Calculated properties

O3Po4S5 (No. 215) by HSE06 hybrid DFT → computed band gap 0.55 eV
Hg2MgTe6Zn3 (No. 156), Cd atom occupying a Hg lattice site (Cd_Hg) (site 2 of 2), 1 out of 8 by HISS+SOC → computed largest E_g near the Fermi energy 1.295 eV, computed HOMO-LUMO gap 1.295 eV
(1 0 0) CuZr8 surface (No. 139), 18.9 Å thick by HSE06 hybrid DFT (remark: doubtful: it includes the strain energy of another functional's geometry) → surface energy 1.82 J m-2
AgCu6 (No. 148) by TM → computed band gap 0.00 eV
FLa4P3 (No. 65), S atom occupying a P lattice site (S_P) (site 2 of 2), 1 out of 12 by HSE06 hybrid DFT (remark: doubtful: the cells may differ in a second way, such as a distortion that only some of them made, so their differences needn't come from the stated change) → density of states N(E) averaged over approximately E_F ± 0.4 eV 0.352 states/eV per atom
MoPd12 (No. 204) by r2SCAN meta-GGA → a 7.381 Å
CuS2Se3Y6 (No. 12), P atom occupying a S lattice site (P_S), 1 out of 8 by SG4 → density of states N(E) averaged over approximately E_F ± 0.4 eV 0.433 states/eV per atom
BaSi7P10 (P1) by PBEsol+D3(BJ) → computed largest E_g near the Fermi energy 0.673 eV, computed HOMO-LUMO gap 0.673 eV
A15 Nb3Pt (Pm-3n), Y substituting for Pt, 1 in 8 by r2SCAN-L → density of states N(E) averaged over approximately E_F ± 0.4 eV 1.063 states/eV per atom
As4Cu4Sr3 (No. 164), neutral Cu monovacancy (V_Cu) (3-fold site), 33-atom simulation cell, with respect to the elemental phases by SOGGA (remark: doubtful: it includes the strain energy of another functional's geometry) → formation energy E_f 0.71 eV
Cd7PbS8 (No. 38), neutral Cd monovacancy (V_Cd) (site 3 of 4), 32-atom simulation cell, with respect to the elemental phases by r2SCAN+rVV10 (remark: doubtful: it includes the strain energy of another functional's geometry) → formation energy E_f 2.99 eV
(1 1 0) half-Heusler GeNiTi surface (No. 216), 5.9 Å thick by r2SCAN+rVV10 → surface energy 2.64 J m-2
CaPd2Zn2 (No. 139) by HSE06 hybrid DFT → density of states N(E) averaged over approximately E_F ± 0.2 eV 0.291 states/eV per atom
BaMn2PAs (I4mm) by GGA-PBEsol → density of states N(E) averaged over approximately E_F ± 0.2 eV 0.629 states/eV per atom, spin polarization P close to the Fermi level -27.34 %, G_Hill 48.40 GPa, polycrystalline Young's modulus (Hill) 122.7 GPa, elastic stiffness constant C11 141.9 GPa, elastic stiffness constant C12 69.75 GPa
Sc2ZnO4 (R3m), Ti substituting for Sc (4-fold site), 1 in 8 by BLYP → computed largest E_g near the Fermi energy 3.103 eV, computed HOMO-LUMO gap 0.000 eV
HfNNb2 (No. 129) by r2SCAN meta-GGA → V/N 15.1 Å^3/atom
Ge4MnNi3Sr2 (No. 21), Fe atom occupying a Ni lattice site (Fe_Ni) (5-fold site), 1 out of 9 by optPBE-vdW (remark: doubtful: it includes the strain energy of another functional's geometry) → substitutional energy 0.96 eV
In2Pt2Sr (No. 11) by OFR2 → density of states N(E) averaged over approximately E_F ± 0.2 eV 0.484 states/eV per atom
In7NP6 (No. 8), Sb atom occupying a P lattice site (Sb_P) (site 3 of 3), 1 out of 12 by GGA-PBEsol → substitutional energy 0.64 eV
SnZr2STe4Se (Cm) by AM05 → density of states N(E) averaged over approximately E_F ± 0.4 eV 0.458 states/eV per atom
Zr2RhNi6 (C2/m), (001) surface, 12.0 Å film by DFT-LDA (remark: doubtful: it includes the strain energy of another functional's geometry) → surface energy 2.77 J m-2
AlGeSc (No. 129) by PET-MAD-S 1.6 (machine-learned potential) (remark: without LO-TO splitting) → ω_max(Γ) 306 1/cm
InNTi2 (No. 194), Ta atom occupying a Ti lattice site (Ta_Ti), 1 out of 16 by TM → density of states N(E) averaged over approximately E_F ± 0.4 eV 0.512 states/eV per atom
Ba2Ga6GeSi (No. 38) by AM05 → density of states N(E) averaged over approximately E_F ± 0.4 eV 0.272 states/eV per atom
(11-20) Ge3SeTe2 surface (No. 156), 6.1 Å thick by GGA-PBEsol → ionization energy 4.77 eV
(11-20) AsGa2In2P3 surface (No. 156), 8.0 Å thick by HSE06 hybrid DFT → computed minimum direct energy gap 2.233 eV
HfMoN (P4/nmm) by AM05 → density of states N(E) averaged over approximately E_F ± 0.4 eV 0.424 states/eV per atom
AuInTe2 (No. 4) by GGA-PBEsol (remark: doubtful: the gap is so narrow that the bands may be inverted) → CBM effective mass 0.26 mₑ
(1 1 0) Li2O surface (No. 136), 9.1 Å thick by HSE06 hybrid DFT → ⟨d_NN⟩ 1.848 Å, extent of the slab's atomic coordinates along the surface normal 8.094 Å, closest atom–atom distance 1.782 Å
GeP, neutral P vacancy in a sheet, 48-atom cell, P-rich by r2SCAN meta-GGA (remark: doubtful: a missing or small moment may come from starting with too little spin, or none) → formation energy E_f 2.38 eV
IrAg2Zn8 (Immm), (010) surface, 10.1 Å film by HSE06 hybrid DFT → computed band gap 0.00 eV
Cd2SSe (Pm), Cu substituting for Cd (site 1 of 6), 1 in 12 by HSE06 hybrid DFT (remark: doubtful: a hybrid seldom loses a moment, so this one has probably kept a false state from its start) → computed largest E_g near the Fermi energy 1.394 eV, computed HOMO-LUMO gap 0.000 eV, cell spin magnetic moment 0.000 Bohr magnetons, max. atomic spin moment m_s 0.000 Bohr magnetons